With r²SCAN, we obtain for Mg7InGa5 in Imm2 a rigidity modulus of 15.6 GPa, a Young's modulus E of 42.2 GPa, a negative ratio of transverse to axial strain of 0.35, a crystallographic density D_x of 3.96 g/cm^3, a bulk modulus −V(∂P/∂V) of 48.0 GPa and an elastic anisotropy index Aᵁ of 0.09.
With r²SCAN, we obtain for Zr2OS3 in C2/m a rigidity modulus of 34.9 GPa, a Young's modulus E of 87.8 GPa, a negative ratio of transverse to axial strain of 0.26, a crystallographic density D_x of 4.30 g/cm^3, a bulk modulus −V(∂P/∂V) of 59.2 GPa and an elastic anisotropy index Aᵁ of 2.0.
With r²SCAN, we obtain for CaGa2 in P63/mmc a rigidity modulus of 48.2 GPa, a Young's modulus E of 112 GPa, a negative ratio of transverse to axial strain of 0.16, a crystallographic density D_x of 4.73 g/cm^3, a bulk modulus −V(∂P/∂V) of 53.3 GPa and an elastic anisotropy index Aᵁ of 0.50.
Calculations on Y6SiTe3S2 in C2/m with r2SCAN+rVV10 yield a rigidity modulus of 47.5 GPa, a Young's modulus E of 118 GPa, a negative ratio of transverse to axial strain of 0.24, a crystallographic density D_x of 5.46 g/cm^3, a bulk modulus −V(∂P/∂V) of 75.8 GPa and an elastic anisotropy index Aᵁ of 1.0.
With r2SCAN+U, we obtain for double perovskite Sr2CoUO6 a rigidity modulus of 49.8 GPa, a Young's modulus E of 132 GPa, a negative ratio of transverse to axial strain of 0.33, a crystallographic density D_x of 6.82 g/cm^3, a bulk modulus −V(∂P/∂V) of 126 GPa and an elastic anisotropy index Aᵁ of 0.10.
With r²SCAN, we obtain for La2NiAgZn in P21/m a rigidity modulus of 12.5 GPa, a Young's modulus E of 34.7 GPa, a negative ratio of transverse to axial strain of 0.39, a crystallographic density D_x of 7.19 g/cm^3, a bulk modulus −V(∂P/∂V) of 52.3 GPa and an elastic anisotropy index Aᵁ of 1.2.
With r²SCAN, we obtain for La2CuZn4Ga3 in P-4m2 a rigidity modulus of 45.2 GPa, a Young's modulus E of 115 GPa, a negative ratio of transverse to axial strain of 0.27, a crystallographic density D_x of 7.04 g/cm^3, a bulk modulus −V(∂P/∂V) of 82.0 GPa and an elastic anisotropy index Aᵁ of 0.34.
With r²SCAN, we obtain for AgAuS4 in P2/c a rigidity modulus of 19.0 GPa, a Young's modulus E of 49.7 GPa, a negative ratio of transverse to axial strain of 0.31, a crystallographic density D_x of 5.73 g/cm^3, a bulk modulus −V(∂P/∂V) of 38.0 GPa and an elastic anisotropy index Aᵁ of 1.4.
With r2SCAN+U, we obtain for Sr6Co3ScO12 in P1 a rigidity modulus of 67.4 GPa, a Young's modulus E of 173 GPa, a negative ratio of transverse to axial strain of 0.28, a crystallographic density D_x of 5.52 g/cm^3, a bulk modulus −V(∂P/∂V) of 130 GPa and an elastic anisotropy index Aᵁ of 0.51.
With r2SCAN+U, we obtain for Ba3Ni6V2O8(AsO4)4 in P1 a rigidity modulus of 45.1 GPa, a Young's modulus E of 112 GPa, a negative ratio of transverse to axial strain of 0.24, a crystallographic density D_x of 5.14 g/cm^3, a bulk modulus −V(∂P/∂V) of 58.0 GPa and an elastic anisotropy index Aᵁ of 1.3.
With r²SCAN, we obtain for Hf3ZrSi2 in Fmm2 a rigidity modulus of 106 GPa, a Young's modulus E of 255 GPa, a negative ratio of transverse to axial strain of 0.20, a crystallographic density D_x of 10.1 g/cm^3, a bulk modulus −V(∂P/∂V) of 144 GPa and an elastic anisotropy index Aᵁ of 0.11.
Calculations on Au7Sn in C2/m with r²SCAN yield a rigidity modulus of 12.6 GPa, a Young's modulus E of 36.7 GPa, a negative ratio of transverse to axial strain of 0.45, a crystallographic density D_x of 17.1 g/cm^3, a bulk modulus −V(∂P/∂V) of 133 GPa and an elastic anisotropy index Aᵁ of 0.68.
With r²SCAN, we obtain for Dy-124 (Ba2DyCu4O8) a rigidity modulus of 50.9 GPa, a Young's modulus E of 134 GPa, a negative ratio of transverse to axial strain of 0.31, a crystallographic density D_x of 6.76 g/cm^3, a bulk modulus −V(∂P/∂V) of 112 GPa and an elastic anisotropy index Aᵁ of 1.9.
Calculations on ScCo3P2 in C2/m with r²SCAN yield a rigidity modulus of 117 GPa, a Young's modulus E of 295 GPa, a negative ratio of transverse to axial strain of 0.26, a crystallographic density D_x of 6.52 g/cm^3, a bulk modulus −V(∂P/∂V) of 206 GPa and an elastic anisotropy index Aᵁ of 0.16.
Calculations on RbGa7 in R-3m with r²SCAN yield a rigidity modulus of 22.5 GPa, a Young's modulus E of 57.9 GPa, a negative ratio of transverse to axial strain of 0.29, a crystallographic density D_x of 5.30 g/cm^3, a bulk modulus −V(∂P/∂V) of 45.4 GPa and an elastic anisotropy index Aᵁ of 0.85.
Calculations on SrGa2Sb2O7 in R32 with r²SCAN yield a rigidity modulus of 16.8 GPa, a Young's modulus E of 46.0 GPa, a negative ratio of transverse to axial strain of 0.37, a crystallographic density D_x of 4.77 g/cm^3, a bulk modulus −V(∂P/∂V) of 55.3 GPa and an elastic anisotropy index Aᵁ of 3.2.
Calculations on Y2Co2Cu in Immm with r²SCAN yield a rigidity modulus of 36.5 GPa, a Young's modulus E of 96.7 GPa, a negative ratio of transverse to axial strain of 0.32, a crystallographic density D_x of 6.62 g/cm^3, a bulk modulus −V(∂P/∂V) of 90.9 GPa and an elastic anisotropy index Aᵁ of 0.57.
Calculations on Ti5Al2C3 in R-3m with r²SCAN yield a rigidity modulus of 132 GPa, a Young's modulus E of 310 GPa, a negative ratio of transverse to axial strain of 0.17, a crystallographic density D_x of 4.16 g/cm^3, a bulk modulus −V(∂P/∂V) of 159 GPa and an elastic anisotropy index Aᵁ of 0.03.
Calculations on BiMg2O4 in C2/m with r²SCAN yield a rigidity modulus of 50.9 GPa, a Young's modulus E of 133 GPa, a negative ratio of transverse to axial strain of 0.31, a crystallographic density D_x of 5.37 g/cm^3, a bulk modulus −V(∂P/∂V) of 114 GPa and an elastic anisotropy index Aᵁ of 0.61.
With r2SCAN+rVV10, we obtain for CuIn2Se2S2 in C2 a rigidity modulus of 10.4 GPa, a Young's modulus E of 28.7 GPa, a negative ratio of transverse to axial strain of 0.38, a crystallographic density D_x of 5.03 g/cm^3, a bulk modulus −V(∂P/∂V) of 38.1 GPa and an elastic anisotropy index Aᵁ of 4.6.
Calculations on Y3CP in Cmcm with r²SCAN yield a rigidity modulus of 58.0 GPa, a Young's modulus E of 143 GPa, a negative ratio of transverse to axial strain of 0.24, a crystallographic density D_x of 4.87 g/cm^3, a bulk modulus −V(∂P/∂V) of 89.8 GPa and an elastic anisotropy index Aᵁ of 0.33.
Calculations on Ag6InGa8 in R-3 with r²SCAN yield a rigidity modulus of 12.6 GPa, a Young's modulus E of 35.7 GPa, a negative ratio of transverse to axial strain of 0.42, a crystallographic density D_x of 7.97 g/cm^3, a bulk modulus −V(∂P/∂V) of 71.8 GPa and an elastic anisotropy index Aᵁ of 2.2.
With r2SCAN+U, we obtain for ScUO4 in P21/c a rigidity modulus of 70.4 GPa, a Young's modulus E of 185 GPa, a negative ratio of transverse to axial strain of 0.31, a crystallographic density D_x of 7.03 g/cm^3, a bulk modulus −V(∂P/∂V) of 155 GPa and an elastic anisotropy index Aᵁ of 2.1.
When FeBe12 (I4/mmm) is measured, the density is 2.446 g/cm³ (X-ray density). Calculations on FeBe12 in I4/mmm with r²SCAN yield a rigidity modulus of 126 GPa, a Young's modulus E of 280 GPa, a negative ratio of transverse to axial strain of 0.11, a crystallographic density D_x of 2.58 g/cm^3, a bulk modulus −V(∂P/∂V) of 120 GPa and an elastic anisotropy index Aᵁ of 0.16.